Simulation summary

| Compound | Space group | System | Theory | Remark | Spin-up minus spin-down electron count in the atom's Voronoi cell [electrons] |
|---|---|---|---|---|---|
| diamond-cubic Ge | Fd-3m | Mn on Ge's site, at the measured lattice, charge -1, spin 2, about Cs symmetry, nucleus: Ge with 4 Ge at 2.43 to 2.46 Å, 4.01 Å from the atom with the most spin, mean of 2 alike | DD-PBE0 on HSE06 geometries | - | 0.014 |
| 4H-silicon carbide | - | interstitial H neighboring substitutional vanadium on the Si site, 4H polytype, charge 0, spin 1, on the quasi-cubic site of Si, about Cs symmetry, nucleus: Si with 4 C at 1.84 to 1.90 Å, 3.15 Å from the atom with the most spin, mean of 2 alike | DD-PBE0 on HSE06 geometries | - | 0.006 |
| monoclinic HfO2 | P21/c | N on O's site next to interstitial Cu, charge -1, spin 1/2, on the O site with 4 Hf at a mean 2.20 Å, about C1 symmetry, nucleus: Hf with 7 O at 2.03 to 2.29 Å, 4.3 Å from the atom with the most spin | PBEsol on HSE06 geometries | this charge is never the stable one | 0.020 |
| diamond cubic silicon | - | Te on a lattice site neighboring Bi on a lattice site (Te_{Si}–Bi_{Si}), charge 0, spin 1/2, about C3v symmetry, nucleus: Bi with 3 Si at 2.62 to 2.63 Å and 1 Te at 3.21 Å, part of the defect, 3.99 Å from the atom with the most spin | PBEsol on HSE06 geometries | probably depends on the cell's size | 0.009 |